RbNa2Pu2O7 in Cmcm, No. 63 by r2SCAN → electron effective mass along a 2.3 m_0, electron effective mass me* along the b direction 4.6 m_0, effective electron mass in the c direction 15 m_0
phosphosiderite (FePO4·2H2O) by r2SCAN+U → electron effective mass along a 5.8 m_0
Li2MnPoO6 in Pnn2, No. 34 by r2SCAN → effective electron mass in the c direction 1.6 m_0, electron effective mass me* along the b direction 2.6 m_0, electron effective mass along a 3.9 m_0
Ca3EuBi2O in I4mm by r2SCAN+rVV10 → mn* parallel to the (001) plane 0.13 m_0, effective electron mass in the c direction 1.2 m_0
PuIBrF in R3m, No. 160 by r2SCAN+rVV10 → mn* parallel to the (001) plane 14 m_0
BaNi3V2O8(OH)2 in R-3m, No. 166 by r2SCAN+U → mn* parallel to the (001) plane 10 m_0, effective electron mass in the c direction 16 m_0
K2TbYTe4 in P2/m, No. 10 by r2SCAN+rVV10 → electron effective mass me* along the b direction 0.42 m_0, electron mass 2° off the a-axis 0.43 m_0, electron effective mass at 2° from the normal to the ab plane 0.74 m_0
C15H17N3 in P-1 by r2SCAN+rVV10 → me* at 14° from [1−1−1] 1.8 m_0, effective mass of electrons at an angle of 16° to the crystallographic b axis 10 m_0, me* at 17° from [1−11] 19 m_0
Cs2ZrGe2O7 in C2/c, No. 15 by r2SCAN → electron mass 2° off the a-axis 0.47 m_0, electron effective mass me* along the b direction 0.52 m_0, electron effective mass at 2° from the normal to the ab plane 1.0 m_0
LiSbSeS in Cc, No. 9 by r2SCAN → electron effective mass me* along the b direction 0.048 m_0, effective electron mass in the c direction 0.11 m_0, effective mass of electrons normal to the (100) plane 0.97 m_0
GdTbZn2As2O2 in P4mm by r2SCAN → mn* parallel to the (001) plane 0.27 m_0, effective electron mass in the c direction 1.2 m_0
GdCrS3 in Pnma, No. 62 by r2SCAN → electron effective mass me* along the b direction 0.40 m_0, electron effective mass along a 0.63 m_0, effective electron mass in the c direction 0.80 m_0
RbSbB2O6 in Pmn2_1, No. 31 by r2SCAN → electron effective mass me* along the b direction 0.49 m_0, effective electron mass in the c direction 0.64 m_0, electron effective mass along a 0.99 m_0
Tl3Bi2ScTe6 in C2/m, No. 12 by r2SCAN+rVV10 → me* at 9° from [10−1] 0.19 m_0, me* at 14° from [101] 0.47 m_0, electron effective mass me* along the b direction 0.64 m_0
YAgTeS in P2_1, No. 4 by r2SCAN+rVV10 → me* at 9° from [10−1] 0.51 m_0, me* at 17° from [101] 0.69 m_0, electron effective mass me* along the b direction 0.90 m_0
Y2ZnRhO6 in P2_1/c, No. 14 by r2SCAN → electron effective mass me* along the b direction 6.5 m_0, me* at 20° from [101] 28 m_0
C7H9NO2S in P1, No. 1 by r2SCAN+rVV10 → electron mass 3° off the a-axis 1.2 m_0, effective mass of electrons at an angle of 6° to the crystallographic b axis 4.7 m_0, electron effective mass at 5° from the normal to the ab plane 12 m_0
NiPtF6 in P-31c, No. 163 by r2SCAN+U → mn* parallel to the (001) plane 5.5 m_0, effective electron mass in the c direction 2.1 m_0
GeHTe in P-1, No. 2 by r2SCAN+rVV10 → me* at 12° from [1−10] 0.089 m_0, me* at 20° from [110] 0.098 m_0, me* (⊥ ab) 20 m_0
Ba5PdSe4 in I4/mmm, No. 139 by r2SCAN+rVV10 → mn* parallel to the (001) plane 0.17 m_0
Rb2MgHf2Se6 in C2/m, No. 12 by r2SCAN+rVV10 → electron effective mass along a 0.53 m_0, electron effective mass me* along the b direction 0.61 m_0, me* (⊥ ab) 2.5 m_0
Na4AgVCl8 in Cmmm by r2SCAN+U+rVV10 → electron effective mass along a 10 m_0, effective electron mass in the c direction 31 m_0
GeO2 in C2/c by r2SCAN → electron effective mass at 4° from the normal to the ab plane 0.36 m_0, electron effective mass me* along the b direction 0.38 m_0, electron mass 4° off the a-axis 0.39 m_0
SrCaMnTiO6 in Pma2, No. 28 by r2SCAN+U → electron effective mass me* along the b direction 0.35 m_0, electron effective mass along a 0.41 m_0, effective electron mass in the c direction 49 m_0